1. reaction Ru(cymene)(chd)(g) + 16 O2(g) → Ru(s) + 16 CO2(g) + 11 H2(g), chd: 1,3-cyclohexadiene, cymene: p-cymene: ωB97M-V with measured sublimation enthalpies (remark: this method missed its lab check) heat of reaction at 298 K (ΔH) -65.15 eV
2. gaseous N,N'-di-tert-butylacetamidine (HtBu-amd), C atom (bonded to 3 H and C; C-C 1.53 Å; the 3rd highest in binding energy of 3 such; one of 2 alike), free molecule: r2SCAN+rVV10 d(C–H) 1.09 angstrom
3. phosphosilicate glass with one P to eight Si (modelled as Si32P4O74), reaction Si-O + HCl → Si-Cl + H-O of one molecule with one Si-O bond, at one 1.62 Å bond picked as typical, with the attacked Si bonded to 4 O, and the leaving O to 2 Si at an angle of 141° to the bond, with the molecule beside it, before it reacts: r2SCAN+rVV10 (remark: the glass is a bond-switching model) Bader charge on the attacked Si atom 3.27 e, atoms-in-molecules (AIM) net charge of the leaving oxygen -1.63 e, Bader charge q of the Cl from the incoming molecule -0.49 e, Bader charge of the transferred hydrogen 0.45 e
4. pristine TiN(100), ordered monolayer of the phosphonic acid C8H19O3P (R-PO(OH)2 → RPO3* + H2, R = octyl), areal density 4.48 nm⁻², 2-molecule supercell: optB88-vdW on rev-vdW-DF2 geometries (remark: not checked against measurements; noisy by about 0.05 eV) bare-surface work function Φ0 3.18 eV
5. hydroxyl-covered anatase TiO₂(001) with a terminal OH density of 4.7 × 10¹⁴ cm⁻², O atom (in C9H21O6Ti; bonded to H and O; donating an H bond to O) of the adsorbed product of the step O-Ti(OiPr)3* + O3 → O-Ti(OiPr)2(OCMe2-OOOH)* (earlier: Ti(OiPr)4 binds at O-H and loses OiPr as iPrOH), coverage 0.78 × 10¹⁴ cm⁻²: r2SCAN+rVV10 (remark: the real surface's full reconstruction is left out; the product may have lower forms) d(O–H) 0.99 angstrom, bond length d(O-O) 1.38 angstrom, H···O distance of the donated hydrogen bond 1.79 angstrom, height z (z = 0 at the top heavy atom of the adsorbate-free surface) 2.2 angstrom
6. nickel disilicide (NiSi₂) in #225, 1/2[11̄0](111) slip, slip between atomic layers 1.55 Å apart, 3% compression along the plane normal, energies as enthalpies at fixed normal stress: LDA on r2SCAN geometries (remark: not checked against measurements) unstable stacking fault energy γ_usf with in-plane relaxation also allowed 1215 mJ/m²
7. the aqueous oxidation of the Ge-H bond of Ge(SiH3)F2-H (a cluster model of SiGe) by HO2⁻, 3 further explicit waters, etchant at 1 mol/L, multistep oxidation: ωB97M-V/SMD//B3LYP-D4 (remark: this method missed its lab check) G(reactant complex) − G(separated reactants) at 25 °C 10.5 kJ/mol, Gibbs free energy of the intermediate (adduct) relative to the separated reactants at 25 °C -32.2 kJ/mol, product-complex free energy at 25 °C, referenced to the free reactants -433.1 kJ/mol
8. amorphous SiO₂ surface with a coverage of 4.1 OH/nm², etch step (*O)SiF3 + FNO(g) → *ONO + SiF4(g) (FNO breaking the last Si-O back bond; once the site has reacted with 2 HF), Si site, reactant r(Si-F) = 1.56, 1.57, 1.57 Å and r(Si-O) = 1.60 Å, rupture of the 1.60 Å bond, A_cell = 1.45 nm²: transition-state theory on HSE06-D3(BJ)//r2SCAN+rVV10 (remark: r2SCAN+rVV10 missed its lab check on barriers; a lower path may exist; one patch of a glass that a learned potential made; one site of one small amorphous model; the products lie above the transition state; the surface is metastable, as it has a lower form) log10 of the forward rate per vacant site (s⁻¹) from the gas at a reactant partial pressure of 1 Torr and 25 °C -1.4, log10 of the forward rate per vacant site (s⁻¹) from the gas at a reactant partial pressure of 1 Torr and 250 °C -0.1, log10 of the forward rate per vacant site (s⁻¹) from the gas at a reactant partial pressure of 1 Torr and 600 °C 0.7, decadic logarithm of the barrier-crossing rate constant in s⁻¹ from the adsorbed state at 25 °C 4.2, decadic logarithm of the barrier-crossing rate constant in s⁻¹ from the adsorbed state at 250 °C 7.3, decadic logarithm of the barrier-crossing rate constant in s⁻¹ from the adsorbed state at 600 °C 8.9
9. CH3CCCCH3 adsorbed on Al-terminated RuAl(100): rev-vdW-DF2 adsorbate net charge from Bader charge analysis -1.59 e, ΔΦ (after minus before adsorption) at one adsorbate per 1.07 nm² 0.18 eV, top harmonic vibrational frequency of the adsorbed species 2977 1/cm
10. amorphous SiOCN with 11% H (modelled as Si40O40N18C10H14), one H2O molecule: transition-state theory on r2SCAN+rVV10 (remark: not checked against measurements; the glass is a bond-switching model; for the intact gas, which may also react with the glass; uncertain by an order of magnitude or more; a real film may be far more permeable; in some cells the top is approximate, as no saddle converged) log10 of the permeability coefficient in mol/(m·s·Pa) at infinite dilution and 200 °C, median over 5 simulation cells -16.2, log10 of the permeability coefficient in mol/(m·s·Pa) at infinite dilution and 400 °C, median over 5 simulation cells -15.8
11. gaseous AlF(NH2), name: amidofluoroaluminium: binary-encounter-Bethe (BEB) theory on Hartree-Fock orbitals with an ωB97M-V threshold (remark: not checked against measurements) σ_max (total electron-impact ionization) 6.18 Å², energy of the electron-impact ionisation cross-section maximum 78 eV
12. zinc-blende Si₀.₅Ge₀.₅, point defect Bᵢ, an ordered alloy, charge 0, spin 1/2, about Cs symmetry, nucleus: B with 2 Si at 1.95 to 1.96 Å and 1 Ge at 1.98 Å, part of the defect, 1.98 Å from the atom with the most spin: PBEsol on HSE06 geometries (remark: this charge is never the stable one; rough, as it's sensitive to the k-mesh) isotropic ¹¹B hyperfine coupling constant 0.52 MHz, ¹¹B anisotropic hyperfine constant b (A∥ = a + 2b) 1.06 MHz